Q: What does r2SCAN+rVV10 shifted to the HSE06 gap give for tetragonal YOBr (yttrium oxybromide) (space group P4/nmm)?
A: The refractive index in the long-wavelength limit is 1.98, the ε<sub>∞</sub> is 3.92, the real part of the complex refractive index at 589 nm is 2.02, the long-wavelength birefringence is 0.093, the Δn at 589 nm is 0.100 and the reciprocal dispersive power is 37.

Q: What does r2SCAN+rVV10 shifted to the HSE06 gap give for trigonal Rb<sub>2</sub>SnSb<sub>2</sub>Se<sub>6</sub> (space group P-3)?
A: The refractive index in the long-wavelength limit is 2.67, the ε<sub>∞</sub> is 7.15, the real part of the complex refractive index at 589 nm is 3.04, the long-wavelength birefringence is 0.393, the Δn at 589 nm is 0.708 and the energy at which direct absorption first reaches 1 per micrometre is 1.69 eV.

Task: estimate the r2SCAN shifted to the HSE06 gap + SOC result for orthorhombic KTlCu<sub>2</sub>Br<sub>4</sub> (space group I222).
Answer: refractive index in the long-wavelength limit 2.01, ε<sub>∞</sub> 4.04, real part of the complex refractive index at 589 nm 2.10, long-wavelength birefringence 0.033, Δn at 589 nm 0.017 and reciprocal dispersive power 15

Q: What does r2SCAN+rVV10 shifted to the HSE06 gap give for monoclinic C<sub>6</sub>H<sub>20</sub>N<sub>2</sub>O<sub>8</sub>P<sub>2</sub> (space group P2<sub>1</sub>/c)?
A: The refractive index in the long-wavelength limit is 1.57, the ε<sub>∞</sub> is 2.45, the real part of the complex refractive index at 589 nm is 1.58, the long-wavelength birefringence is 0.009, the Δn at 589 nm is 0.010 and the reciprocal dispersive power is 83.

Q: What does r2SCAN shifted to the HSE06 gap give for tetragonal LiCmOSe (space group P4/nmm)?
A: The refractive index in the long-wavelength limit is 2.35, the ε<sub>∞</sub> is 5.54, the real part of the complex refractive index at 589 nm is 2.46, the long-wavelength birefringence is 0.088, the Δn at 589 nm is 0.106 and the reciprocal dispersive power is 17.

Q: What does r2SCAN+U+rVV10 shifted to the HSE06 gap give for tetragonal TlMnBr<sub>2</sub>Cl (space group P4/mmm)?
A: The refractive index in the long-wavelength limit is 2.05, the ε<sub>∞</sub> is 4.21, the real part of the complex refractive index at 589 nm is 2.12, the long-wavelength birefringence is 0.001, the Δn at 589 nm is 0.001 and the reciprocal dispersive power is 22.

Task: estimate the r2SCAN shifted to the HSE06 gap result for tetragonal NaCu<sub>2</sub>AsS<sub>4</sub> (space group I-42m).
Answer: refractive index in the long-wavelength limit 2.68, ε<sub>∞</sub> 7.18, real part of the complex refractive index at 589 nm 3.36, long-wavelength birefringence 0.036, Δn at 589 nm 0.020 and energy at which direct absorption first reaches 1 per micrometre 2.04 eV

Task: estimate the r2SCAN+rVV10 shifted to the HSE06 gap result for monoclinic RbBaAs<sub>3</sub> (space group C2/m).
Answer: refractive index in the long-wavelength limit 2.82, ε<sub>∞</sub> 7.95, real part of the complex refractive index at 589 nm 2.98, long-wavelength birefringence 0.397, Δn at 589 nm 0.538 and energy at which direct absorption first reaches 1 per micrometre 1.02 eV

Task: estimate the r2SCAN+rVV10 shifted to the HSE06 gap result for monoclinic LaAs<sub>2</sub> (lanthanum diarsenide) (space group P2<sub>1</sub>/c).
Answer: refractive index in the long-wavelength limit 3.91, ε<sub>∞</sub> 15.3, real part of the complex refractive index at 589 nm 4.42, long-wavelength birefringence 0.305, Δn at 589 nm 0.589 and energy at which direct absorption first reaches 1 per micrometre 1.24 eV

Task: estimate the r2SCAN+U shifted to the HSE06 gap result for CaNiF5 (space group P21/c).
Answer: refractive index in the long-wavelength limit 1.56, ε<sub>∞</sub> 2.44, real part of the complex refractive index at 589 nm 1.59, long-wavelength birefringence 0.110, Δn at 589 nm 0.124 and reciprocal dispersive power 29

Q: What does r2SCAN shifted to the HSE06 gap give for orthorhombic CsRb<sub>2</sub>F<sub>3</sub> (space group Immm)?
A: The refractive index in the long-wavelength limit is 1.47, the ε<sub>∞</sub> is 2.15, the real part of the complex refractive index at 589 nm is 1.48, the long-wavelength birefringence is 0.001, the Δn at 589 nm is 0.001 and the reciprocal dispersive power is 84.

Q: What does r2SCAN+rVV10 shifted to the HSE06 gap give for orthorhombic Fr<sub>2</sub>AuAs (space group Cmcm)?
A: The refractive index in the long-wavelength limit is 2.74, the ε<sub>∞</sub> is 7.50, the real part of the complex refractive index at 589 nm is 3.24, the long-wavelength birefringence is 0.405, the Δn at 589 nm is 0.835 and the energy at which direct absorption first reaches 1 per micrometre is 1.58 eV.

Task: estimate the r2SCAN shifted to the HSE06 gap result for rhombohedral KCa<sub>2</sub>NpO<sub>6</sub> (space group R3).
Answer: refractive index in the long-wavelength limit 1.92, ε<sub>∞</sub> 3.69, real part of the complex refractive index at 589 nm 1.98, long-wavelength birefringence 0.023, Δn at 589 nm 0.025 and reciprocal dispersive power 21

Task: estimate the r2SCAN+U shifted to the HSE06 gap result for triclinic Mn<sub>3</sub>V<sub>2</sub>Si<sub>3</sub>O<sub>12</sub> (space group P-1).
Answer: refractive index in the long-wavelength limit 1.85, ε<sub>∞</sub> 3.43, real part of the complex refractive index at 589 nm 1.88, reciprocal dispersive power 34, energy at which direct absorption first reaches 1 per micrometre 3.18 eV and computed onset energy in excess of the band gap E<sub>g</sub> 0.19 eV

Q: What does r2SCAN+rVV10 shifted to the HSE06 gap give for trigonal CsZnPuCl<sub>6</sub> (space group P312)?
A: The refractive index in the long-wavelength limit is 1.62, the ε<sub>∞</sub> is 2.61, the real part of the complex refractive index at 589 nm is 1.63, the long-wavelength birefringence is 0.026, the Δn at 589 nm is 0.029 and the reciprocal dispersive power is 51.

Q: What does r2SCAN shifted to the HSE06 gap give for NbRuAs (space group F-43m)?
A: The refractive index in the long-wavelength limit is 4.21, the ε<sub>∞</sub> is 17.7, the real part of the complex refractive index at 589 nm is 5.22, the energy at which direct absorption first reaches 1 per micrometre is 2.45 eV, the computed onset energy in excess of the band gap E<sub>g</sub> is 1.42 eV and the energy at which direct absorption first reaches 10 per micrometre is 2.48 eV.